Calculated properties

DFT-PBEsol predicts that RbAgO2 in Pmmm, no. 47 (remark: without LO-TO splitting) has a highest Γ-point phonon frequency of 569 cm^-1.
vdW-DF-cx predicts that AlZn3 in R-3m, no. 166 (remark: doubtful: the cells may differ in a second way, such as a distortion that only some of them made, so their differences needn't come from the stated change; without LO-TO splitting) has a highest Γ-point phonon frequency of 254 cm^-1.
DFT (r2SCAN) predicts that D022 vanadium trialuminide (+1% biaxial strain parallel to (110), zero out-of-plane strain) (remark: without LO-TO splitting) has a highest Γ-point phonon frequency of 401 cm^-1.
DFT-PBEsol gives MgRh5 in R32, no. 155 (remark: without LO-TO splitting) a highest Γ-point phonon frequency of 335 cm^-1.